r2SCAN run on amorphous InGaZnO4 with a low mass density of 5.24 g cm⁻³, O atom (bonded to 1 In and 3 Zn; 2.97 Å from the defect) at an O vacancy (charge +2; the missing O was bonded to 1 In, 1 Ga and 1 Zn; nearest metals In at 2.2 Å, Zn at 2.2 Å, Ga at 2.8 Å, Zn at 3.1 Å and In at 3.5 Å) (remark: not checked against measurements; a learned potential made the glass; includes a lasting rearrangement of the glass; without the cell's charged background, about 0.2 eV higher per unit of positive charge; with the core hole its sign may differ) finished: initial-state O 1s binding-energy shift (relative to its element's mean in the defect-free film) = 0.65 eV, initial-state O 1s binding-energy shift (relative to the same atom without the defect) = 0.39 eV